First-principles data

formula	system	method	remark	result
β-Si3N4(0001) with 6.0 NH2 and 6.0 NH per nm²	band of the rock of CH3 bonded to N (mixed with the antisymmetric Hf-N stretch of N bonded to two C and Hf; the 3rd highest in wavenumber of 3 such; 2 modes per cell) at the reacting site after the step N-H* + Hf(NMe2)4 → N-Hf(NMe2)3* + HNMe2, 1.5 nm² cell	PBEsol	not checked against measurements; the product may have lower forms; rough, from few k-points	in-plane IR intensity per cell (x + y) 63 km/mol
clean W(110) surface	reaction Ru(EtCp)2 → Ru(EtCp)* + EtCp* (Ru(EtCp)2 = bis(ethylcyclopentadienyl)ruthenium) at a full inhibitor layer of ethanol (bound by EtOH → C2H5O* + ½ H2; 6.7 per nm²), 1.48 nm² supercell, gas pressure 10 Pa	transition-state theory on rev-vdW-DF2//r²SCAN+rVV10	not checked against measurements; from a constrained structure, not a true saddle; the final products' energy is unknown; the inhibitors move aside, over an unknown barrier; with estimated vibrations	log10 of the site-normalized net reaction rate in s⁻¹ at 150 °C, with competing channels neglected -84.1; log10 of the site-normalized net reaction rate in s⁻¹ at 250 °C, with competing channels neglected -68.4; log10 of the site-normalized net reaction rate in s⁻¹ at 350 °C, with competing channels neglected -57.7